{"compound": "trigonal Y₃Ag₂AuTe₆", "space_group": "P31m", "system": "temperature: 900, bands: hse06, carriers: holes, doping: 19", "method": "strained cells' levels (r²SCAN, without spin-orbit coupling)", "holes' deformation potential [eV]": 2.0}